HSE06 predicts that As on Ga's site with added H near the interface of Al2O3 on cation-terminated In0.5Ga0.5As(001) (9.3 Å inside In0.5Ga0.5As from interface 2, where its bottom cation-terminated (001) surface meets Al2O3) (remark: one site in one model; shallow levels aren't counted; the passivant doesn't stay bonded at the defect) has a stable charge across the gap of In0.5Ga0.5As of 1 e.